amorphous multicomponent oxide with In, Ga and Zn cations in a mole ratio of 2:3:1, O atom (bonded to 1 In, 1 Ga and 2 Zn; 2.95 Å from the defect) at interstitial H (charge -1; as H on metal; nearest metals Ga at 1.7 Å, Zn at 1.7 Å, Ga at 2.5 Å, In at 3.5 Å and In at 3.6 Å) / HSE06 on r2SCAN geometries (remark: such values missed their lab check; a learned potential made the glass; usually not the lowest form at this charge; includes a lasting rearrangement of the glass) / ¹⁷O quadrupolar coupling constant C_Q -1.30 MHz
amorphous Ga₂O₃ (a-Ga₂O₃), O atom (neighbours Ga at 1.83 Å (which has 4 O), Ga at 1.86 Å (4 O), Ga at 1.96 Å (6 O); 3.93 Å from the defect) at an O vacancy with one H 2.4 Å away (charge -1; as H on metal; the missing O was bonded to 4 Ga; the metals nearest to the vacant site are Ga at 1.2 Å, Ga at 1.5 Å, Ga at 3.2 Å, Ga at 3.4 Å and Ga at 3.4 Å) / HSE06 on r2SCAN geometries (remark: such values missed their lab check; a learned potential made the glass; metals trap two of the electrons) / ¹⁷O quadrupolar coupling constant C_Q 3.94 MHz / electric-field-gradient (EFG) asymmetry η 0.59
amorphous oxide of In and Ga in the atomic ratio 1:5, O atom (bonded to 3 Ga at 1.87 to 1.96 Å), defect-free, melt-quenched sample 6 / LAK on r2SCAN geometries (remark: such values missed their lab check; a learned potential made the glass) / ¹⁷O quadrupolar coupling constant C_Q 4.61 MHz
amorphous multicomponent oxide with In, Ga and Zn cations in a mole ratio of 1:1:4, O atom (bonded to 1 In and 3 Zn at 1.91 to 2.16 Å), defect-free, melt-quenched sample 5 / r2SCAN with semicore states (remark: such values missed their lab check; a learned potential made the glass) / ¹⁷O quadrupolar coupling constant C_Q -3.03 MHz